First-principles data

According to DFT (r2SCAN), TiNb2Ge6 in C222, orthorhombic (remark: metallic, and in good metals electrons carry most of the heat) has a bulk/shear modulus ratio of 1.27, a longitudinal sound velocity of 6.23 km s⁻¹, a shear sound velocity of 3.86 km s⁻¹, an average acoustic velocity of 4.26 km s⁻¹, a T_Debye of 503 K and a minimum lattice thermal conductivity of 1.2 W/m-K.

According to DFT (r2SCAN), Hf4Ru5Al in P4/mmm, tetragonal (remark: metallic, and in good metals electrons carry most of the heat) has a bulk/shear modulus ratio of 1.96, a longitudinal sound velocity of 5.27 km s⁻¹, a shear sound velocity of 2.91 km s⁻¹, an average acoustic velocity of 3.24 km s⁻¹, a T_Debye of 381 K and a minimum lattice thermal conductivity of 0.96 W/m-K.

At the DFT (r2SCAN) level, Ni3Cu2 in R-3m, rhombohedral (remark: metallic, and in good metals electrons carry most of the heat) shows a bulk/shear modulus ratio of 2.31, a longitudinal sound velocity of 5.75 km s⁻¹, a shear sound velocity of 3.01 km s⁻¹, an average acoustic velocity of 3.37 km s⁻¹, a T_Debye of 453 K and a minimum lattice thermal conductivity of 1.3 W/m-K.

At the DFT (r2SCAN) level, Y6SnP2Se3 in C2/m (remark: metallic, and in good metals electrons carry most of the heat) shows a bulk/shear modulus ratio of 1.57, a longitudinal sound velocity of 5.15 km s⁻¹, a shear sound velocity of 3.02 km s⁻¹, an average acoustic velocity of 3.35 km s⁻¹, a T_Debye of 342 K and a minimum lattice thermal conductivity of 0.73 W/m-K.

At the DFT (r2SCAN) level, MgVPd2 in P4/mmm, tetragonal (remark: metallic, and in good metals electrons carry most of the heat) shows a bulk/shear modulus ratio of 2.05, a longitudinal sound velocity of 5.16 km s⁻¹, a shear sound velocity of 2.81 km s⁻¹, an average acoustic velocity of 3.13 km s⁻¹, a T_Debye of 377 K and a minimum lattice thermal conductivity of 0.98 W/m-K.

At the DFT (r2SCAN) level, Ca2RhGa6 in C2/m, monoclinic (remark: metallic, and in good metals electrons carry most of the heat) shows a bulk/shear modulus ratio of 1.93, a longitudinal sound velocity of 4.71 km s⁻¹, a shear sound velocity of 2.61 km s⁻¹, an average acoustic velocity of 2.91 km s⁻¹, a T_Debye of 326 K and a minimum lattice thermal conductivity of 0.78 W/m-K.

According to DFT (r2SCAN), ZrNi2Zn20 in Fd-3m, cubic (remark: metallic, and in good metals electrons carry most of the heat) has a bulk/shear modulus ratio of 1.98, a longitudinal sound velocity of 4.91 km s⁻¹, a shear sound velocity of 2.70 km s⁻¹, an average acoustic velocity of 3.01 km s⁻¹, a T_Debye of 372 K and a minimum lattice thermal conductivity of 0.99 W/m-K.

According to r2SCAN+rVV10, PtSeO3 in P2_1/m, monoclinic has a bulk/shear modulus ratio of 1.95, a longitudinal sound velocity of 2.84 km s⁻¹, a shear sound velocity of 1.57 km s⁻¹, an average acoustic velocity of 1.75 km s⁻¹, a T_Debye of 213 K and a minimum lattice thermal conductivity of 0.56 W/m-K.

According to DFT (r2SCAN), Zr2AlAs in Amm2, orthorhombic (remark: metallic, and in good metals electrons carry most of the heat) has a bulk/shear modulus ratio of 1.71, a longitudinal sound velocity of 6.02 km s⁻¹, a shear sound velocity of 3.45 km s⁻¹, an average acoustic velocity of 3.83 km s⁻¹, a T_Debye of 429 K and a minimum lattice thermal conductivity of 1.0 W/m-K.

According to DFT (r2SCAN), La3Ni2As2N3 in I4/mmm, tetragonal (remark: metallic, and in good metals electrons carry most of the heat) has a bulk/shear modulus ratio of 1.96, a longitudinal sound velocity of 5.61 km s⁻¹, a shear sound velocity of 3.09 km s⁻¹, an average acoustic velocity of 3.44 km s⁻¹, a T_Debye of 403 K and a minimum lattice thermal conductivity of 1.0 W/m-K.

At the r2SCAN+rVV10 level, BaSc2Bi2S in P4/mmm, tetragonal (remark: metallic, and in good metals electrons carry most of the heat) shows a bulk/shear modulus ratio of 1.80, a longitudinal sound velocity of 3.67 km s⁻¹, a shear sound velocity of 2.07 km s⁻¹, an average acoustic velocity of 2.31 km s⁻¹, a T_Debye of 224 K and a minimum lattice thermal conductivity of 0.46 W/m-K.

At the DFT (r2SCAN) level, VMoB2 in Amm2 (remark: metallic, and in good metals electrons carry most of the heat) shows a bulk/shear modulus ratio of 1.37, a longitudinal sound velocity of 9.15 km s⁻¹, a shear sound velocity of 5.57 km s⁻¹, an average acoustic velocity of 6.15 km s⁻¹, a T_Debye of 860 K and a minimum lattice thermal conductivity of 2.5 W/m-K.

At the r2SCAN+U level, MoF3 in R-3c, rhombohedral shows a bulk/shear modulus ratio of 1.28, a longitudinal sound velocity of 3.42 km s⁻¹, a shear sound velocity of 2.12 km s⁻¹, an average acoustic velocity of 2.33 km s⁻¹, a T_Debye of 287 K and a minimum lattice thermal conductivity of 0.73 W/m-K.

At the DFT (r2SCAN) level, Mg2ZnWN4 in I-42m, tetragonal shows a bulk/shear modulus ratio of 2.14, a longitudinal sound velocity of 6.28 km s⁻¹, a shear sound velocity of 3.37 km s⁻¹, an average acoustic velocity of 3.77 km s⁻¹, a T_Debye of 481 K and a minimum lattice thermal conductivity of 1.3 W/m-K.

According to DFT (r2SCAN), YMg2Zn in F-43m, cubic (remark: metallic, and in good metals electrons carry most of the heat) has a bulk/shear modulus ratio of 1.57, a longitudinal sound velocity of 4.96 km s⁻¹, a shear sound velocity of 2.91 km s⁻¹, an average acoustic velocity of 3.23 km s⁻¹, a T_Debye of 345 K and a minimum lattice thermal conductivity of 0.77 W/m-K.

According to DFT (r2SCAN), CrPd4Cu in P4/mmm, tetragonal (remark: metallic, and in good metals electrons carry most of the heat) has a bulk/shear modulus ratio of 2.66, a longitudinal sound velocity of 4.91 km s⁻¹, a shear sound velocity of 2.46 km s⁻¹, an average acoustic velocity of 2.76 km s⁻¹, a T_Debye of 339 K and a minimum lattice thermal conductivity of 0.93 W/m-K.